Computed values

Task: estimate the DFT-r2SCAN result for TiSiC2 (space group P3m1) (-1% uniaxial strain along [0001]).
Answer: E(ε) − E(0) 0.603 meV/atom and uniaxial stress σ (positive in tension) -1.638 GPa

Task: estimate the mBEEF result for β-BaZrF<sub>6</sub> (+3% biaxial strain parallel to (001), zero out-of-plane strain).
Answer: E(ε) − E(0) 13.13 meV/atom and ⟨σ<sub>∥</sub>⟩ (tension positive) 4.673 GPa

Task: estimate the DFT-PBEsol result for TlInZnSiTe<sub>4</sub> (space group I222, #23) (uniaxially strained by +1% along [100]).
Answer: E(ε) − E(0) 0.491 meV/atom and uniaxial stress σ (positive in tension) 0.552 GPa

Q: What does DFT-r2SCAN give for Ca<sub>2</sub>MgPAs (space group Cmc2<sub>1</sub>, #36) ((010) in-plane biaxial strain of +0.8%)?
A: The E(ε) − E(0) is 0.996 meV/atom and the ⟨σ<sub>∥</sub>⟩ (tension positive) is 0.809 GPa.

Task: estimate the r2SCAN+D3(BJ)+SOC result for Cd<sub>3</sub>HgSb<sub>4</sub>As<sub>4</sub> (space group R3m, #160) (+4.5% biaxial strain parallel to (0001), zero out-of-plane strain) (remark: doubtful).
Answer: E(ε) − E(0) 28.94 meV/atom

Task: estimate the r2SCAN+D3(BJ) result for B3 BeS ((111) in-plane biaxial strain of +1%).
Answer: E(ε) − E(0) 1.874 meV/atom and ⟨σ<sub>∥</sub>⟩ (tension positive) 2.370 GPa

Q: What does DFT-r2SCAN give for ZrPdSn (space group F-43m, #216) ((111) in-plane biaxial strain of +2%)?
A: The E(ε) − E(0) is 12.41 meV/atom and the ⟨σ<sub>∥</sub>⟩ (tension positive) is 4.517 GPa.

Q: What does MACE-MPA-0 (machine-learned potential) give for CsZn4P3 (space group P4/mmm) (-1.2% uniaxial strain along [001])?
A: The E(ε) − E(0) is 0.363 meV/atom and the uniaxial stress σ (positive in tension) is -0.433 GPa.